{"compound": "amorphous SiO2 capacitor with W(110) electrodes and 1.8 excess O atoms per nm²", "system": "O atom (bonded to 1 Si at 1.60 Å and 1 La at 2.20 Å with an angle of 137°; bonded to the added La; 4.5 Å into the amorphous SiO2 from the electrode's outer plane) at La on Si's site (3.0 Å into the amorphous SiO2 from the electrode's outer plane) in a stack", "method": "PBEsol ΔSCF on r²SCAN geometries", "remark": "atoms' shifts narrowly missed their lab check; one small model of the interface; the stack has a lower, rebuilt form; includes a wider rearrangement of the stack; atoms move off their sites", "XPS binding-energy shift of O 1s from the same atom's defect-free value [eV]": -1.98, "ΔEB^initial(O 1s) vs. the same atom without the defect [eV]": -1.31, "contribution of final-state screening to the oxygen 1s XPS shift compared with the same atom without the defect [eV]": -0.67}
{"compound": "m-HfO2", "system": "tantalum–hydrogen complex (Ta_Hf–H_i), charge 0, atom: O with 1 Ta at 1.97 Å and 2 Hf at 2.09 to 2.18 Å, 2.0 Å from the defect", "method": "PBEsol ΔSCF on r²SCAN geometries", "remark": "such values missed their lab check", "O 1s XPS chemical shift vs. the equivalent site in the defect-free crystal [eV]": 0.33, "O 1s binding energy minus its site-averaged value in the defect-free lattice [eV]": 0.09}
{"compound": "amorphous HfO2 between TiN(001) electrodes", "system": "O atom (bonded to 3 Hf at 2.01 to 2.20 Å; 3.1 Å from the defect's centre; 4.3 Å into the amorphous HfO2 from the electrode's outer plane) at interstitial N (2.2 Å into the amorphous HfO2 from the electrode's outer plane) in a stack", "method": "PBEsol ΔSCF on r²SCAN geometries", "remark": "atoms' shifts narrowly missed their lab check; one small model of the interface; the stack has a lower, rebuilt form; includes a wider rearrangement of the stack; the shift's zero is unsure by a few tenths of an eV", "O 1s core-level shift (CLS) referenced to the average binding energy 3 to 5.5 Å from the metal in amorphous HfO2 with the defect absent [eV]": -0.86, "initial-state binding-energy shift ΔE_init of O 1s w.r.t. the site average in pristine a-HfO2 at a distance of 3 to 5.5 Å from the metal [eV]": -0.92, "O 1s final-state shift relative to the mean line of defect-free amorphous HfO2 between 3 and 5.5 Å from the metal [eV]": 0.06}
{"compound": "bare Co(0001) slab", "system": "O atom (bonded to C, and to 2 Co of the surface) of intact adsorbed tricarbonyl(1,3-cyclohexadiene)ruthenium, adsorption density 1.19 nm⁻²", "method": "PBEsol ΔSCF on r²SCAN+rVV10 geometries", "remark": "not checked against measurements", "core-level O 1s binding-energy shift (relative to O bonded to C in gaseous Ru(chd)(CO)3, after adding the adsorbate-free surface's work function) [eV]": -2.47}
{"compound": "α-cristobalite SiO2(101) surface with 4.9 single silanol groups per nm²", "system": "O atom (in C5H7CuO2; bonded to C and Cu; one of 2 alike) of the adsorbed product of the step O-H* + Cu(acac)2 → O-Cu(acac)* + Hacac, adsorption density 0.61 nm⁻²", "method": "PBEsol ΔSCF on r²SCAN+rVV10 geometries", "remark": "not checked against measurements; the product may have lower forms", "O 1s core-level shift with respect to O bound to 2 H atoms in gaseous H2O [eV]": -1.94}
{"compound": "ZrO2-on-SiO2 dielectric stack on the (001) surface of silicon", "system": "O atom (bonded to 2 Si at 1.67 to 1.68 Å with an angle of 168°; 1.7 Å from the defect's centre; 2.5 Å into the amorphous SiO2 from the Si/SiO2 interface at the channel's upper face) at interstitial H (charge +1; 1.0 Å into the amorphous SiO2 from the Si/SiO2 interface at the channel's upper face) in a stack", "method": "PBEsol ΔSCF on HSE06 geometries", "remark": "atoms' shifts narrowly missed their lab check; one small model of the interface", "O 1s core-level shift (CLS) referenced to the mean binding energy within the a-SiO2 on the channel's upper side in the absence of the defect [eV]": 0.77, "initial-state term of the O 1s binding-energy shift relative to the average line in the amorphous SiO2 on the channel's top face without the defect [eV]": 1.05, "final-state (core-hole screening) term of the O 1s binding-energy shift relative to the average line in the amorphous SiO2 on the channel's top face without the defect [eV]": -0.28}
{"compound": "amorphous Ga-Zn oxide (Ga:Zn = 1:1)", "system": "O atom (neighbours Ga at 1.83 Å (which has 4 O), Zn at 1.92 Å (4 O), Zn at 2.00 Å (3 O); 3.23 Å from the defect) at an O vacancy (charge 0; the missing O was bonded to 4 Zn; nearest metals Zn at 1.8 Å, Zn at 1.8 Å, Zn at 1.9 Å, Zn at 3.0 Å and Ga at 3.3 Å)", "method": "HSE06 ΔSCF on r²SCAN geometries", "remark": "not checked against measurements; a learned potential made the glass", "ΔEB(O 1s) with respect to the pristine-film O average [eV]": -0.73}
{"compound": "HfO2/SiO2/Si0.75Ge0.25(001) (channel strained to Si)", "system": "O atom (bonded to 2 Si at 1.62 Å with an angle of 148°; 3.3 Å from the defect's centre; 2.5 Å into the amorphous SiO2 from the Si0.75Ge0.25/SiO2 interface at the channel's upper face) at a Si dangling bond (backed by one Ge, one O and one Si) with added NH2 (charge 0; 0.3 Å into the amorphous SiO2 from the Si0.75Ge0.25/SiO2 interface at the channel's upper face) in a stack", "method": "r²SCAN ΔSCF on HSE06 geometries", "remark": "atoms' shifts narrowly missed their lab check; one small model of the interface; the alloy is an ordered stand-in", "O 1s core-level shift (CLS) referenced to the mean binding energy within the a-SiO2 on the channel's upper side in the absence of the defect [eV]": 0.09}
{"compound": "bare Ti(0001) slab", "system": "O atom (in CH3O; bonded to C, and to 3 Ti of the surface) of reacted MeOH (split into CH3O (on Ti) and H (on Ti)), adsorption density 0.84 nm⁻²", "method": "r²SCAN ΔSCF on r²SCAN+rVV10 geometries", "remark": "not checked against measurements; other products may be lower", "core-level O 1s binding-energy shift (relative to O bonded to H and C in gaseous MeOH, after adding the adsorbate-free surface's work function) [eV]": -2.12, "initial-state part of the O 1s shift (relative to O bonded to H and C in gaseous MeOH, after adding the adsorbate-free surface's work function) [eV]": 2.19, "final-state (screening) part of the O 1s shift (relative to O bonded to H and C in gaseous MeOH, after adding the adsorbate-free surface's work function) [eV]": -4.31}
{"compound": "rutile TiO2", "system": "aluminum–magnesium complex (Al_Ti–Mg_Ti), charge -3, atom: O with 1 Ti at 1.79 Å, 1 Al at 1.87 Å and 1 Mg at 2.03 Å, 1.9 Å from the defect", "method": "HSE06 ΔSCF on r²SCAN geometries", "remark": "such values missed their lab check", "O 1s binding energy shift with respect to the pristine bulk [eV]": -0.29}
{"compound": "amorphous indium zinc oxide with an atomic In:Zn ratio of 2:1", "system": "O atom (neighbours Zn at 1.94 Å (which has 4 O), Zn at 1.95 Å (4 O), Zn at 1.96 Å (4 O), Zn at 1.97 Å (4 O); 2.59 Å from the defect) at an O vacancy holding one H (charge +1; as H on metal; the missing O was bonded to 2 In and 2 Zn; nearest metals Zn at 2.2 Å, Zn at 2.3 Å, In at 2.3 Å, In at 2.6 Å and In at 3.0 Å)", "method": "r²SCAN ΔSCF", "remark": "not checked against measurements; a learned potential made the glass; without the cell's charged background, about 0.2 eV higher per unit of positive charge", "ΔEB(O 1s) with respect to the pristine-film O average [eV]": 0.57}
{"compound": "amorphous Ga-Zn oxide (Ga:Zn = 2:1)", "system": "O atom (neighbours Ga at 1.97 Å (which has 4 O), Zn at 1.97 Å (4 O), Zn at 2.10 Å (4 O), Zn at 2.11 Å (4 O); 3.89 Å from the defect) at an O vacancy (charge 0; the missing O was bonded to 3 Ga; nearest metals Ga at 1.6 Å, Ga at 1.7 Å, Zn at 3.4 Å, Zn at 3.4 Å and Ga at 3.5 Å)", "method": "LAK ΔSCF on r²SCAN geometries", "remark": "not checked against measurements; a learned potential made the glass; includes a lasting rearrangement of the glass", "ΔEB(O 1s) with respect to the pristine-film O average [eV]": 0.34}
{"compound": "monoclinic HfO2(001) slab confined between the (001) faces of two Ti3AlC electrodes", "system": "O atom (bonded to 1 Al at 1.86 Å and 2 Hf at 2.03 to 2.08 Å; 3.1 Å from the defect's centre; 2.0 Å into the monoclinic HfO2(001) from the electrode's outer plane) at Si on Ti's site (in the electrode's outer plane) in a stack", "method": "LAK ΔSCF on r²SCAN geometries", "remark": "atoms' shifts narrowly missed their lab check; one small model of the interface; atoms move off their sites; the stack's own moments are left out; the shift's zero is unsure by a few tenths of an eV", "BE(O 1s) − mean BE(O 1s in defect-free monoclinic HfO2(001), 3–5.5 Å from the metal) [eV]": -0.69}
{"compound": "a-SiO2/a-InGaZnO4 stack (model 2)", "system": "O atom (bonded to 1 H at 0.97 Å, 2 Zn at 2.00 to 2.10 Å and 1 In at 2.24 Å; bonded to the added H; 2.6 Å into the amorphous InGaZnO4 from the interface) at an O vacancy with added H and F (charge +2; 0.9 Å into the amorphous InGaZnO4 from the interface) in a stack", "method": "HSE06 ΔSCF", "remark": "atoms' shifts narrowly missed their lab check; one small model of the interface", "O 1s XPS peak shift toward higher binding energy from the average position inside the amorphous InGaZnO4 before the defect is introduced [eV]": 2.69}
{"compound": "amorphous Al2O3 between Pt(111) electrodes", "system": "O atom (bonded to 2 Al at 1.74 to 1.75 Å and 1 Pt at 2.07 Å; 1.9 Å into the amorphous Al2O3 from the electrode's outer plane) in a stack", "method": "LAK ΔSCF on r²SCAN geometries", "remark": "atoms' shifts narrowly missed their lab check; one small model of the interface; the shift's zero is unsure by a few tenths of an eV", "O 1s CLS vs. mean BE in a-Al2O3 at 3–5.5 Å from the metal [eV]": -1.05}
{"compound": "amorphous gallium zinc oxide with an atomic Ga:Zn ratio of 1:2", "system": "O atom (neighbours Ga at 1.81 Å (which has 4 O), Zn at 1.93 Å (4 O), Ga at 2.21 Å (5 O); 2.85 Å from the defect) at interstitial H (charge -1; as H on metal; nearest metals Zn at 1.6 Å, Zn at 1.7 Å, Ga at 2.7 Å, Zn at 3.0 Å and Ga at 3.5 Å)", "method": "r²SCAN ΔSCF", "remark": "not checked against measurements; a learned potential made the glass; usually not the lowest form at this charge; includes a lasting rearrangement of the glass; without the cell's charged background, about 0.2 eV higher per unit of positive charge", "ΔEB(O 1s) with respect to the pristine-film O average [eV]": -0.89}
{"compound": "(0001) GaN capped with Al2O3", "system": "O atom (bonded to 2 Al at 1.94 to 1.96 Å and 2 Ga at 2.01 to 2.07 Å; 4.4 Å from the defect's centre; 0.8 Å into the amorphous Al2O3 from the interface at the Ga face (0001) of GaN) at an N vacancy with added 2 F (charge +1; 1.1 Å into the GaN from the interface at the Ga face (0001) of GaN) in a stack", "method": "r²SCAN ΔSCF on HSE06 geometries", "remark": "atoms' shifts narrowly missed their lab check; one small model of the interface; the glass has partly ordered; includes a wider rearrangement of the stack", "O 1s XPS peak shift toward higher binding energy from the average position inside the amorphous Al2O3 before the defect is introduced [eV]": -0.53}
{"compound": "monoclinic ZrO2", "space_group": "P21/c", "system": "N on O's site next to Ta on Zr's site, charge 0, on the O site with 4 Zr at 2.15 to 2.27 Å, atom: O with 1 Ta at 1.98 Å and 2 Zr at 2.14 to 2.21 Å, 2.0 Å from the defect", "method": "PBEsol ΔSCF on r²SCAN geometries", "remark": "such values missed their lab check", "O 1s XPS chemical shift vs. the equivalent site in the defect-free crystal [eV]": 0.25, "O 1s binding energy minus its site-averaged value in the defect-free lattice [eV]": 0.02}
{"compound": "a-InGaZnO (In:Ga:Zn = 1:2:1)", "system": "O atom (of a hydroxyl; neighbours In at 2.20 Å (which has 5 O), In at 2.20 Å (6 O), Ga at 2.29 Å (5 O); H at 0.994 Å; 0.99 Å from the defect) at interstitial H (charge -1; as a hydroxyl; nearest metals In at 2.6 Å, In at 2.6 Å, Ga at 2.7 Å, Ga at 2.8 Å and Ga at 3.0 Å)", "method": "r²SCAN ΔSCF", "remark": "a learned potential made the glass; metals trap two of the electrons, and in HSE06 such forms are almost never as stable as charge +1; includes a lasting rearrangement of the glass; without the cell's charged background, about 0.2 eV higher per unit of positive charge", "ΔEB(O 1s) with respect to the pristine-film O average [eV]": 0.82}
{"compound": "adsorbate-free hexagonal La2O3(0001)", "system": "surface O atom (bonded to 4 La; 1.1 Å below the adsorbate-free surface's top heavy atom) beside reacted H2S (split into SH (on La) and H (on O)), adsorption density 0.83 nm⁻²", "method": "PBEsol ΔSCF on r²SCAN+rVV10 geometries", "remark": "its lab check passed, but had no case like this; the substrate's O line converged slowly; other products may be lower; a little less sure, as it converged slowly", "EB(O 1s) − EB(substrate O 1s) [eV]": -0.22}
{"compound": "amorphous InGaZnO4 generated with a cooling rate of 3 K/ps", "system": "O atom (of those within 4 Å) whose 1s level changes most at an O vacancy (charge +2)", "method": "HSE06 ΔSCF on r²SCAN geometries", "remark": "not checked against measurements; a learned potential made the glass; without the cell's charged background, about 0.2 eV higher per unit of positive charge; some sites aren't minima in HSE06; some sites include a lasting rearrangement of the glass", "O 1s ⟨ΔEb⟩ over 38 sites (zero at the mean O binding energy of the film without defects) [eV]": 0.34, "O 1s binding energy minus its mean over O atoms in the defect-free film, lowest of 38 sites [eV]": -0.42, "O 1s core-level shift (CLS) from the mean O 1s BE of the defect-free film, maximum across 38 sites [eV]": 1.30, "ΔEB(O 1s) averaged over the 4 sites with a first coordination shell of 2 In and 2 Ga, measured from the mean O value in the film without defects [eV]": 0.38, "avg. ΔBE(O 1s) (5 sites bonded to 2 In + 1 Ga + 1 Zn, vs. mean O BE of the defect-free film) [eV]": 0.36, "mean shift in O 1s core-electron binding energy (ΔCEBE) across the 3 sites whose first coordination shell is 3 In, measured from the O average in the defect-free film [eV]": -0.02}
{"compound": "hydroxyl-terminated α-Al2O3(0001) at a bridging OH coverage of 15.3 nm⁻²", "system": "O atom (in C10H14IrO4; bonded to C and Ir; O-C 1.28 Å, O-Ir 1.99 Å; one of 2 alike) of the adsorbed product of the step O-H* + Ir(acac)3 → O-Ir(acac)2* + Hacac, adsorption density 0.73 nm⁻²", "method": "PBEsol ΔSCF on r²SCAN+rVV10 geometries", "remark": "not checked against measurements; the product may have lower forms", "core-level O 1s binding-energy shift (relative to O bonded to C and Ir in gaseous Ir(acac)3) [eV]": -0.86}
{"compound": "SiO2 on (001) silicon", "system": "O atom (bonded to 2 Si at 1.63 Å with an angle of 128°; 1.5 Å from the defect's centre; 1.8 Å into the amorphous SiO2 from the interface) at a regular Si-Si bond with added 2 F (charge 0; 1.1 Å into the amorphous SiO2 from the interface) in a stack", "method": "HSE06 ΔSCF", "remark": "atoms' shifts narrowly missed their lab check; one small model of the interface; atoms move off their sites", "O 1s XPS peak shift toward higher binding energy from the average position inside the amorphous SiO2 before the defect is introduced [eV]": -0.28}
{"compound": "amorphous gallium zinc oxide with an atomic Ga:Zn ratio of 5:1", "system": "O atom (neighbours Ga at 1.82 Å (which has 4 O), Ga at 1.88 Å (4 O), Zn at 1.99 Å (4 O)), undefected host, quenched structure no. 3", "method": "HSE06 ΔSCF on r²SCAN geometries", "remark": "not checked against measurements; a learned potential made the glass", "ΔEB(O 1s) with respect to the pristine-film O average [eV]": 0.50}